* Pt4S6TeSe in Cm: r2SCAN+D3(BJ) density ρ 8.263 g cm⁻³, avg. NN distance rNN 2.417 Å, a 10.40 Å, b lattice parameter 7.250 Å, c-axis length 8.142 Å, interaxial angle β in the conventional cell 129.5 °